Simulation summary

According to r2SCAN-D4/SMD//B3LYP-D4 with 12 explicit outer waters, the aqueous half-reaction [MoOCl2(H2O)3] + H⁺ + e⁻ ⇌ [MoCl2(OH)(H2O)3] (remark: the method's mean absolute error on like measurements is 0.30 V) has an E⁰ vs. standard hydrogen electrode of 0.21 V.
According to optB88-vdW//rev-vdW-DF2, (110)-oriented γ-TiAl with Al(CH₃CH(CH₂)CH₃)2F adsorbed on its Al-terminated surface (remark: the same calculation in rev-vdW-DF2 missed its lab check) has an energy of adsorption (negative = exothermic) of -1.77 eV and a ΔE_form (ref. Al(s), CH₄(g), HF(g), H₂(g)) of 1.77 eV.
At the r2SCAN+rVV10 level, the Al(111) surface carrying 3.6 adsorbed chlorine atoms per nm², with no termination before adsorption (0.83 nm² cell) (remark: a rebuilt layer, which a real surface needn't reach) shows a mean Bader charge of lifted surface Al bonded to 3 Cl from the added atoms, before modification of 0.01 e, a mean net Bader charge after modification, lifted surface Al atoms bonded to 3 added Cl atoms of 1.58 e, an initial (pre-modification) average length of the surviving Al–Al back bonds of a lifted surface Al that gains 3 Cl from the added atoms of 2.820 Å and an average length of the intact Al–Al back bonds after surface modification, for a lifted surface Al bonded to 3 added Cl of 2.772 Å.
According to r2SCAN with semicore states, a Ga atom (bonded to 4 O at 1.83 to 1.88 Å) in amorphous In-Ga-Zn-O (In:Ga:Zn = 1:1:4) (defect-free, quenched sample 4) (remark: such values missed their lab check; a learned potential made the glass) has a ⁷¹Ga quadrupole coupling C_Q (eQV_zz/h) of -17.8 MHz.